Simulation summary

Task: estimate the r2SCAN ΔSCF on r2SCAN+rVV10 geometries result for a Cl atom (bonded to Hf, and to Al of the surface; one of 3 alike) of intact adsorbed HfCl4 on bare alpha-Al2O3 (1-102) (coverage = 0.82/nm2) (remark: not checked against measurements).
Answer: Cl 2p3/2 binding energy minus that of Cl bonded to Hf in gaseous HfCl4 -1.76 eV, Cl 2p3/2 BE shift, initial-state part (reference: Cl bonded to Hf in gas-phase HfCl4) -0.81 eV and final-state effect on the Cl 2p3/2 core-electron binding energy shift from Cl bonded to Hf in gaseous HfCl4 -0.95 eV

Q: What does r2SCAN+rVV10 give for one Cl atom on free-standing h-BN monolayer with a V4 pore (one N plus three neighbours removed) whose 6 rim atoms each bond one H (transition-state structure for through-plane transport)?
A: The absolute height relative to the sheet midplane is 0.01 Å, the atoms-in-molecules (Bader) charge of the chlorine atom is -0.45 e, the μ_Cl (PAW sphere) is 0.34 μ_B, the distance from the guest Cl to the nearest H atom in the sheet is 2.01 Å, the distance from the guest Cl to the nearest N atom in the sheet is 2.56 Å and the maximum displacement magnitude u_max among sheet atoms is 0.59 Å.

Q: What does DFT (PBEsol) give for in-plane diffusion of B in the Σ = 7 (321)[-111] symmetric tilt grain boundary of Rh (fcc) (remark: the same calculation in r2SCAN missed its lab check)?
A: The activation energy for diffusion along [-111] (including any defect formation energy) is 1.31 eV, the activation energy for diffusion along [1-45] (including any defect formation energy) is 1.96 eV, the change in diffusion activation energy from bulk to boundary (direction of lowest activation energy) is -1.00 eV and the activation enthalpy of s·δ·Dgb relative to volume diffusion, lowest-energy direction is -2.29 eV.

Task: estimate the HSE06 on r2SCAN+rVV10 geometries result for antipolar o-Hf0.5Zr0.5O2 (Pbca) with 6.25% Pr cation substitution compensated by 1.56% vacancies on the O sublattice (relaxed lattice parameters and positions (zero stress), one Hf15Zr15Pr2O63 SQS, no configurational averaging) (remark: not checked against measurements; 4f levels left out).
Answer: ΔE_HOMO relative to the polar Pca2_1 phase, aligned at the anions -0.06 eV and CBO with respect to the polar Pca21 phase, aligned at the anions 0.08 eV